Crystal	Case	Theory	Remark	Segregation energy from a substitutional site in bulk RhAl (negative if bound) (most stable site) [eV]
Sn substituting for Rh at the Σ5 (310)[001] symmetric tilt grain boundary in RhAl with the CsCl structure	one segregated atom for every 0.84 nm² of boundary	PBEsol	not checked against measurements	-2.81